DFT results

## a-AlO1.09N0.27/GaN insulator-semiconductor interface
r2SCAN with hybrid band edges results
remark: a learned potential made the glass; this method missed its lab check
valence band offset ΔE_v (positive if lower in AlO1.09N0.27): 0.536 eV